Calculated properties

* NbPBr (space group P-6m2), neutral Nb vacancy (next to 6 Br), referenced to the elemental phases, 24 atoms per supercell, biaxial ε_∥ = -0.75% in (0001): PET-OMAD-S (machine-learned potential) (remark: doubtful: it includes the strain energy of another functional's geometry) formation energy 0.14 eV
* MgFeF4 (space group Cmmm), neutral Mg vacancy, 24-atom cell, from the pure elements: PBE (remark: doubtful: it includes the strain energy of another functional's geometry) formation energy 4.20 eV
* Sb6Se2Te7 (space group C2/m), neutral Sb self-interstitial, supercell size: 30 atoms, reference: pure elements: LDA formation energy 1.78 eV
* ZrVF6 (space group I4/mmm), neutral F interstitial, 32-atom cell, from the pure elements: r2SCAN+rVV10 formation energy -2.88 eV
* Mo4SSeTe6, neutral Te-on-Mo antisite defect (next to 2 Mo, 1 Se and 5 Te) in a sheet, supercell size: 24 atoms, reference: pure elements: r2SCAN (remark: doubtful: it includes the strain energy of another functional's geometry) formation energy 3.23 eV
* PtMg2Li (space group R-3m), neutral Mg-on-Li antisite defect, referenced to the elemental phases, 32 atoms per supercell, biaxial ε_∥ = +2% in (111): PET-MAD-S 1.6 (machine-learned potential) formation energy 0.29 eV
* KFeSe2 (space group C2/c), neutral Se vacancy, 32-atom cell, from the pure elements: PBE (remark: doubtful: it includes the strain energy of another functional's geometry) formation energy 1.95 eV
* ZrS2 (space group P-3m1), neutral S-on-Zr antisite, under -4.5% of biaxial strain in the (0001) plane, 27-atom cell, S-rich: PBE+D3(BJ) formation energy 1.12 eV